Crystal  Symmetry  Case  Theory  Remark  Electron effective mass [m₀]
ordered PbMo₀.₅W₀.₅O₄  I-4  [110] axis strained uniaxially by -3%  GLLB-SC  doubtful  1.66